amorphous SiO2 (OH/Si = 1/6, modeled as Si36O75H6), one NO molecule, guest stationary in the most stable position of one cell, its centre 3.19 Å from the nearest atom of the empty glass, nearest guest–host pair N–O at 2.99 Å by r2SCAN+rVV10 (remark: the glass is a bond-switching model; the search can miss sites where the gas takes an electron or reacts) → highest harmonic frequency from the guest-only partial Hessian 1990 cm^-1, 2nd highest harmonic eigenfrequency of the guest with the glass immobilised 130 cm^-1, 3rd highest harmonic frequency of the guest (host atoms fixed) 70 cm^-1, 4th highest harmonic frequency of the guest (host atoms fixed) 50 cm^-1, 5th highest harmonic frequency of the guest (host atoms fixed) 50 cm^-1
CuAu-type In0.5Ga0.5As, Si_In-V_Ga pair, ordered alloy with In and Ga on alternating (001) layers, whereas the actual alloy is largely random, charge -2, local symmetry C1 by HSE06 at r2SCAN's lattice → ⟨d(Si–As)⟩ (defect Si, 4 neighbors, 64-site cell, 1 k-point) 2.413 angstrom
titanium disilicide (TiSi2) in Fddd, Ar diffusing interstitially, Ar on an Si site at rest (Si pushed out), c > b > a, migration saddle of highest energy within (010), Ar surrounded by 4 Ti and 6 Si, off-site Si host atoms by r2SCAN meta-GGA (remark: rough, from a coarse k-mesh) → Ω_rel 31.0 Å³
additional S atom in a-WSi2, mean of the per-cell values by r2SCAN meta-GGA (remark: not checked against measurements; a most stable site has a host atom moved to another place, and a lower one may have been missed; a learned potential made the glass) → zero-point correction to the solution energy at the most stable site (from triplet S2 gas) 0.04 eV, ΔE_ZPE for the activation energy of diffusion -0.01 eV
ordered Hf0.5Zr0.5O2 in Pc, La_Zr-V_O pair, on the O sublattice with 1 Hf and 2 Zr neighbours, average bond length 2.11 Å, total magnetization 0 μB for q = -1 and 1 μB for q = -2 by HSE06 hybrid DFT (remark: one charge is never the lowest (negative U); the host also self-traps holes; such values missed their lab check) → PL band width W(0 K) for hole capture by the -2 state 0.49 eV
interstitial Ti in amorphous HfO2, ground-state site in each structural model, averaged over models by r2SCAN meta-GGA (remark: not checked against measurements; a learned potential made the glass) → (4+/3+) thermodynamic transition level above the valence band edge 2.77 eV
atomic H adsorbed on Al-terminated θ-CuAl2(001) precovered with 3.8 (Cp) per nm², 1.83 nm² cell by RPBE//rev-vdW-DF2 (remark: the same calculation in rev-vdW-DF2 missed its lab check on clean surfaces; the surface itself rearranges; the search may have missed a lower arrangement of the layer; the clean surface's cell may differ in width) → E_ads − E_ads(clean surface), positive if weaker -0.03 eV
OH-terminated amorphous InGaZnO4 (6.9 OH nm⁻²), C atom (bonded to 3 H and N; one of 2 alike) of intact adsorbed (3-dimethylaminopropyl)dimethylindium, θ = 0.86 nm⁻² by r2SCAN ΔSCF on r2SCAN+rVV10 geometries (remark: its lab check passed, but had no case like this; one small patch, and a learned potential made the glass; the surface is metastable, as it has a lower form; partly dissociated, with a bond stretched by over 18%; a bond of the surface opens) → C 1s BE (vs. E_vac of the adsorbate-free surface, one-point calibration to experiment) 290.42 eV
β-Si3N4(0001) with 6.0 NH2/nm² and 6.0 NH/nm², band of the rock of NH2 bonded to Si (mixed with the motion of the slab's own bonds; 7 modes per cell) at the reacting site before the step N-H* + HfI4 → N-HfI3* + HI, in-plane cell area of 1.5 nm² by r2SCAN+rVV10 (remark: such values missed their lab check in r2SCAN+rVV10) → harmonic vibrational frequency (intensity-weighted average) 877 cm^-1, harmonic frequency ω of the deuterated analog (D for H) 703 cm^-1
gas-phase dissociative ionization e⁻ + CoCp(CO)(NCMe) → Co(CO)(NCMe)⁺ + Cp + 2 e⁻, NCMe: acetonitrile by B2GP-PLYP-D3(BJ)//ωB97X-D3(BJ) (remark: not checked against measurements; a ground state's spin is unsure) → thermochemical onset at 0 K 9.19 eV
aluminum nitride (AlN), B_Al-B_Al pair, charge -1, spin 1/2, about C1 symmetry, nucleus: Al with 4 N at 1.89 to 1.92 Å, 3.1 Å from the atom with the most spin by r2SCAN on HSE06 geometries (remark: this charge is never the stable one) → ²⁷Al nuclear quadrupole coupling constant (NQCC) 2.13 MHz, atomic spin population (Voronoi partitioning) 0.015 electrons
monoclinic zirconia, W_Zr, charge 0, spin 1, about C1 symmetry, nucleus: Zr with 7 O at 2.05 to 2.28 Å, 3.44 Å from the atom with the most spin by HSE06 hybrid DFT (remark: not checked against measurements) → e²qQ/h (⁹¹Zr) -21.4 MHz, asymmetry parameter η 0.23
Ge(100) 2×1 with both atoms of every dimer bearing one H, etch step (*Ge)2(*GeH)GeF + F(g) → (*Ge)2GeF2 + *GeH• (F• breaking the Ge-Ge dimer bond), surface area of 1.28 nm² per cell by RPBE//r2SCAN+rVV10 (remark: r2SCAN+rVV10 missed its lab check on barriers; a barrierless path may exist; its electronic state is in doubt; semilocal DFT tends to lower or remove radicals' barriers) → transition-state energy relative to the initial state of the path 0.20 eV, transition-state energy relative to the separated reactants -2.91 eV, reverse activation barrier, Ea,rev 0.17 eV
amorphous phase of In-Ga-Zn-O with 2:1:3 cation stoichiometry, O atom (bonded to 2 In and 2 Zn; 3.10 Å from the defect) at interstitial H (charge -1; as a hydroxyl; nearest metals Zn at 2.5 Å, Ga at 2.7 Å, Zn at 2.7 Å, In at 2.9 Å and In at 2.9 Å) by r2SCAN meta-GGA (remark: such values missed their lab check; a learned potential made the glass; it may ionize in a larger cell; metals trap two of the electrons, and in HSE06 such forms are almost never as stable as charge +1; includes a lasting rearrangement of the glass) → ¹⁷O quadrupolar coupling constant C_Q -2.46 MHz, electric field gradient asymmetry parameter 0.49
amorphous phase of In-Ga-Zn-O with 2:1:1 cation stoichiometry, Ga atom (bonded to 4 O; 2.72 Å from the defect) at an O vacancy (charge +2; the missing O was bonded to 2 Ga and 1 Zn; nearest metals Ga at 1.8 Å, Zn at 1.9 Å, Ga at 2.7 Å, Ga at 2.7 Å and Ga at 3.4 Å) by r2SCAN meta-GGA (remark: such values missed their lab check; a learned potential made the glass) → ⁷¹Ga quadrupolar coupling constant C_Q 32.1 MHz, electric field gradient asymmetry parameter 0.12
amorphous phase of In-Ga-Zn-O with 2:3:1 cation stoichiometry, Ga atom (bonded to 4 O; 3.99 Å from the defect) at interstitial H (charge +1; as a hydroxyl; nearest metals Ga at 2.6 Å, In at 2.7 Å, In at 2.7 Å, Zn at 3.2 Å and Ga at 3.2 Å) by LAK on r2SCAN geometries (remark: such values missed their lab check; a learned potential made the glass; includes a lasting rearrangement of the glass) → ⁷¹Ga quadrupolar coupling constant C_Q -11.7 MHz
hexagonal La2O3 in P-3m1, F on O's site next to a vacancy of O, charge -2, spin 3/2, on the O site with 6 La at a mean 2.73 Å and the O site with 4 La at a mean 2.39 Å, about Cs symmetry, nucleus: O with 4 La at 2.30 to 2.48 Å, 4.63 Å from the atom with the most spin by r2SCAN on HSE06 geometries (remark: the ground state is unsure; in a test radical the isotropic part was over 25% off the all-electron value) → isotropic hyperfine parameter a for ¹⁷O -2.55 MHz, anisotropic part b of the ¹⁷O hyperfine interaction (A∥ = a_iso + 2b) 1.10 MHz
amorphous solid Ti36Si54O10, melt-and-quench structure, atoms held fixed by LDA + Kubo-Greenwood on PBEsol geometries (remark: the same calculation in r2SCAN missed its lab check on glasses; glasses richer in Si come out far too low; not fully relaxed; a learned potential made the glass) → zero-temperature resistivity 188 μΩ·cm
clean Mo(110), band of the symmetric Si-C stretch of CH3 bonded to Mo and Si (one mode per cell) at the reacting site after the step SiMe3(NMe2) → SiMe3* + NMe2*, in-plane cell area of 1.1 nm² by rev-vdW-DF2 (remark: the product may have lower forms) → average length of the bonds undergoing the stretching vibration 1.932 angstrom
γ-InSe (R3m) with 2 % of the In atoms substituted by Zn, i.e. 3.4×10²⁰ Zn per cm³, bulk vdW solid, neutral dopant array, site coordinated by 3 Se plus 1 In in the lower half of the layer (z), undoped-host lattice parameters from r2SCAN+rVV10, site point group 3m, SOC off by r2SCAN on r2SCAN+rVV10 geometries (remark: the same calculation in HSE06 missed its lab check; another form is close in energy, and other methods may prefer it) → rigid-band blue shift of the absorption edge of the undoped host at the same hole density 0.469 eV, optical hole mass with EF shifted rigidly in the undoped host bands to give the same hole count 0.488 m_e, unscreened plasma energy of the undoped host in the rigid-band approximation at the same hole concentration 0.980 eV
zinc-blende Si0.5Ge0.5, Co_i, an ordered alloy, charge +1, spin 1, about Td symmetry, nucleus: Ge with 4 Si at 2.40 Å, 4.86 Å from the atom with the most spin, mean of 4 alike by HSE06 hybrid DFT (remark: the isotropic part lacks core polarization) → isotropic component of the germanium-73 hyperfine tensor 1.25 MHz, anisotropic ⁷³Ge hyperfine coupling constant b (A∥ = a + 2b) 0.05 MHz
Rh(acac)(CO)2* on the Rh(100) surface, acac: acetylacetonate by detailed balance with unit sticking on rev-vdW-DF2 (remark: this method missed its lab check on binding energies) → log10(k_des/s⁻¹) at 200 °C -23.7, log10(k_des/s⁻¹) at 300 °C -16.1, log10(k_des/s⁻¹) at 400 °C -10.8
aqueous-phase Si–O bond scission in the SiO2 cluster model Si(OSiH3)2(OH)-OH by HF in the presence of H3PO4, associative reaction path, 1 M etchant as a preformed complex, 3 added explicit waters by r2SCAN-D4/SMD//B3LYP-D4 (remark: this method missed its lab check) → Gibbs energy change ΔG for forming the prereaction complex from the separated reactants at 25 °C 21.5 kJ/mol, Gibbs free energy of the first transition state (Si-F bond formation and H transfer) relative to the separated reactants at 25 °C 49.5 kJ/mol, G_rel of the 1st intermediate (adduct, T = 25 °C, referenced to separated reactants) 27.8 kJ/mol, Gibbs free energy change from the separated reactants to the second intermediate, an adduct, at 25 °C 28.3 kJ/mol, ΔG‡ for Si-O bond cleavage via TS3 measured from the separated reactants at 25 °C 43.8 kJ/mol, Gibbs free energy change from the separated reactants to the product complex at 25 °C -0.3 kJ/mol
amorphous In-Zn mixed oxide with a molar In-to-Zn ratio of 1:5, O atom (of a hydroxyl; neighbours Zn at 2.04 Å (which has 4 O), Zn at 2.06 Å (4 O), Zn at 2.09 Å (4 O); H at 0.977 Å; 0.98 Å from the defect) at interstitial H (charge -1; as a hydroxyl; nearest metals Zn at 2.4 Å, Zn at 2.4 Å, Zn at 2.5 Å, Zn at 2.6 Å and Zn at 2.6 Å) by HSE06 ΔSCF on r2SCAN geometries (remark: a learned potential made the glass; it may ionize in a larger cell; metals trap two of the electrons, and in HSE06 such forms are almost never as stable as charge +1; includes a lasting rearrangement of the glass; without the cell's charged background, about 0.2 eV higher per unit of positive charge) → O 1s binding energy relative to the average for oxygen in the defect-free film 1.84 eV